Calculated properties

| crystal | space group | theory | remark | net magnetic moment [μB/atom] |
|---|---|---|---|---|
| Al3La6LiSe14 | P3, No. 143 | DFT (r2SCAN) | - | 0.00 |
| La16SmIr15O48 | P-1 | r2SCANh | 4f moments left out | 0.00 |
| AlLuO3 | Pnma, No. 62 | HSEsol | - | 0.00 |
| Ga18PdLa6Ca5O6S36 | P1, No. 1 | hybrid DFT (HSE06) | - | 0.00 |
| V2Ag2C | P-3m1 | DFT (r2SCAN) | - | 0.00 |
| Sc11Tl2B20 | P-6m2 | DFT (r2SCAN) | - | 0.00 |
| Mo2Ti2N5 | C2/m, No. 12 | DFT (r2SCAN) | - | 0.00 |
| Cu3TaSe2S2 | Cmm2 | hybrid DFT (HSE06) | - | 0.00 |
| Ti4MoB2HSe | I4/mcm | DFT (PBEsol) | - | 0.00 |
| Mg2Cu8GdKSi4Te4Se12 | Pm, No. 6 | DFT (r2SCAN) | the magnetic order is undecided | 0.22 |
| RuSn16Ca15O48 | R3, No. 146 | B3LYP | the magnetic order is undecided | 0.03 |
| CdSb32O47 | P1, No. 1 | r2SCANh | - | 0.00 |
| TiPdPr2O7 | Imma, No. 74 | DFT (PBEsol) | 4f moments left out | 0.00 |
| TiWC2 | P63/mmc | DFT (r2SCAN) | - | 0.00 |
| ZnBeGeSiAs4 | I-4, No. 82 | hybrid DFT (HSE06) | - | 0.00 |
| NbPd2Pt | I4/mmm | DFT (r2SCAN) | - | 0.00 |
| PaSiSe | I4/mmm | DFT (r2SCAN) | the magnetic order is undecided | 0.05 |
| RaLa3Ga4 | Pmmn | r2SCAN+rVV10 | the magnetic order is undecided | 0.10 |
| K8Cs3SbTe4 | I4/m, No. 87 | r2SCAN+rVV10 | - | 0.00 |
| MnV2B2 | P4/mbm, No. 127 | DFT (r2SCAN) | - | 0.00 |
| IrSiS | P21/c, No. 14 | r2SCANh | - | 0.00 |
| IrLaS | P213, No. 198 | DFT (r2SCAN) | - | 0.00 |
| fresnoite-type V3Tl2O8 | - | r2SCAN+U | the magnetic order is undecided | 0.08 |
| Sn2Pb2Zr9C6 | C2/m, No. 12 | DFT (r2SCAN) | - | 0.00 |